Computed values

N12 gives Ag3Cu2Pt2 [Fmmm] (remark: doubtful: it includes the strain energy of another functional's geometry) an excess enthalpy over a mechanical mixture of I4/mmm Ag3Cu4 and I4/mmm Ag3Pt4 of -82.53 meV/atom.